CdPb3Sn2Te6 [Amm2, No. 38], (100) in-plane biaxial strain of -3%, no out-of-plane cell relaxation / DFT-PBE (remark: doubtful) / average DOS within approximately ±0.4 eV of the Fermi level 0.123 states/eV per atom
ZnMn2Se4 [Fd-3m], -0.5% biaxial strain in the (001) plane / DFT-PBEsol / average DOS within approximately ±0.4 eV of the Fermi level 0.563 states/eV per atom / electron spin polarization in an energy window around EF 16.37 % / largest on-site spin moment 3.515 μB / E(ε) − E(0) 0.143 meV atom⁻¹ / average in-plane stress (σxx + σyy)/2 (tensile > 0) -0.247 GPa
S8Sn3Ti [Pm, No. 6], under biaxial strain of +0.8% in the (001) plane / PBE+D3(BJ) / average DOS within approximately ±0.4 eV of the Fermi level 0.130 states/eV per atom / E(ε) − E(0) 1.166 meV atom⁻¹ / average in-plane stress (σxx + σyy)/2 (tensile > 0) 1.116 GPa
Al2As3B4N3 [P3m1, No. 156] / DFT (r2SCAN) / average DOS within approximately ±0.4 eV of the Fermi level 0.273 states/eV per atom
WTiO4 [Pmn21], -1% biaxial strain in the (001) plane / DFT-PBEsol / average DOS within approximately ±0.4 eV of the Fermi level 0.421 states/eV per atom / E(ε) − E(0) 2.124 meV atom⁻¹ / average in-plane stress (σxx + σyy)/2 (tensile > 0) -2.884 GPa
lithium niobite [P3m1, No. 156] / DFT-PBEsol / average DOS within approximately ±0.4 eV of the Fermi level 0.270 states/eV per atom / energy relative to the ordered P63/mmc structure 274.2 meV atom⁻¹
Nb3O8V [Cmmm, No. 65], ε_[010] = -2%, uniaxial / DFT-PBEsol (remark: not the ground state) / average DOS within approximately ±0.4 eV of the Fermi level 0.491 states/eV per atom / electron spin polarization in an energy window around EF 27.58 % / E(ε) − E(0) 5.002 meV atom⁻¹ / longitudinal stress in uniaxial tension (+) or compression (−) -7.328 GPa
VZr [Pm-3m, No. 221], ε_[001] = -1.2%, uniaxial / DFT-PBE / average DOS within approximately ±0.4 eV of the Fermi level 1.138 states/eV per atom / largest on-site spin moment 2.640 μB
MoO4W [P-42_1m, No. 113] / DFT-PBE / average DOS within approximately ±0.4 eV of the Fermi level 0.266 states/eV per atom
AlCHfV [P3m1, No. 156], 50% unlike-species pairs, P3m1 ordering / vdW-DF-cx / average DOS within approximately ±0.4 eV of the Fermi level 0.513 states/eV per atom
S8TaTi2V [Cmm2, No. 35], under biaxial strain of +1% in the (100) plane / DFT-PBE / average DOS within approximately ±0.4 eV of the Fermi level 0.445 states/eV per atom / electron spin polarization in an energy window around EF 44.47 % / largest on-site spin moment 1.482 μB
Ag3Al4Cu3La2 [Amm2, No. 38], ε_[010] = +1.6%, uniaxial / LDA (VWN) / average DOS within approximately ±0.4 eV of the Fermi level 0.460 states/eV per atom
GeSi3Ti2 [C222, No. 21], ε_[001] = +2.4%, uniaxial / DFT (LDA) / average DOS within approximately ±0.4 eV of the Fermi level 0.380 states/eV per atom
Nb3O8W [Immm, No. 71], ε_[010] = -1%, uniaxial / DFT-PBE / average DOS within approximately ±0.4 eV of the Fermi level 0.459 states/eV per atom
Au2In6Sn [P-3m1, No. 164], 33% unlike-species pairs, P3m1 ordering / DFT-PBE (remark: doubtful) / average DOS within approximately ±0.4 eV of the Fermi level 0.345 states/eV per atom
Sb [P4/mmm] / DFT (LDA) / average DOS within approximately ±0.4 eV of the Fermi level 0.520 states/eV per atom
GeMgN4Pb2 [Ama2, No. 40] / DFT-PBEsol / average DOS within approximately ±0.4 eV of the Fermi level 0.269 states/eV per atom / energy relative to the ordered I-4 structure 22.82 meV atom⁻¹
CuFeNi4S8 [F-43m, No. 216], same cell size and shape as CuCr4FeS8 / DFT (LDA) / average DOS within approximately ±0.4 eV of the Fermi level 0.669 states/eV per atom / electron spin polarization in an energy window around EF -18.68 % / largest on-site spin moment 2.248 μB
CoPt4Pd3Si8 [Pm] / DFT-PBEsol / average DOS within approximately ±0.4 eV of the Fermi level 0.251 states/eV per atom
MgHf11Si8 [P4/m] / optB88-vdW / average DOS within approximately ±0.4 eV of the Fermi level 0.557 states/eV per atom
Mo2NbS8W [P-6m2, No. 187] / DFT (LDA) / average DOS within approximately ±0.4 eV of the Fermi level 0.194 states/eV per atom
Nb3S6Se2Sn [Pm, No. 6] / DFT (LDA) / average DOS within approximately ±0.4 eV of the Fermi level 0.513 states/eV per atom
Ga2LiPd [P4/mmm, No. 123], 67% unlike-species pairs, P4/mmm ordering / AM05 / average DOS within approximately ±0.4 eV of the Fermi level 0.335 states/eV per atom
CGe3Si8 [Cm, No. 8], -4.5% [100] uniaxial strain, lateral dimensions fixed / DFT (r2SCAN) / average DOS within approximately ±0.4 eV of the Fermi level 0.066 states/eV per atom / longitudinal stress in uniaxial tension (+) or compression (−) -5.356 GPa